First-principles data

Within PBEsol, tetragonal Ni2KSe2 (I4/mmm) ((001) biaxial strain, ε = +2%) (remark: without LO-TO splitting) is found to have a highest optical phonon frequency at Γ of 227 cm-1.